Within DFT (r2SCAN), an O atom (bonded to 3 In and 1 Zn; to 4 In without the defect; 3.00 Å from the defect) at an O vacancy (charge +2; the missing O was bonded to 2 In and 2 Zn; nearest metals In at 2.0 Å, Zn at 2.5 Å, In at 2.6 Å, Zn at 3.1 Å and Zn at 3.3 Å) in low-density a-InGaZnO₄ (ρ = 5.53 g/cm³) (remark: such values missed their lab check; a learned potential made the glass; includes a lasting rearrangement of the glass) is found to have a ¹⁷O C_Q of 3.60 MHz and an asymmetry parameter of the nuclear quadrupole interaction of 0.45.